First-principles data

We ran r²SCAN on Ti6MoCu [I4/mmm, no. 139] and found that its nearest neighbours (Ti–Cu) is 2.68 Å, its nearest neighbours (Ti–Mo) is 2.68 Å and its nearest neighbours (Ti–Ti) is 2.82 Å. We ran r²SCAN on WPd2Pt3 [Cmmm, no. 65] and found that its electrons per atom (filled shells, W 5d) is 4.7, its band centre from the Fermi level (filled shells, W 5d) is -3.82 eV, its electrons per atom (filled shells, Pd 4d) is 9.2, its band centre from the Fermi level (filled shells, Pd 4d) is -3.29 eV, its electrons per atom (filled shells, Pt 5d) is 8.9 and its band centre from the Fermi level (filled shells, Pt 5d) is -3.81 eV.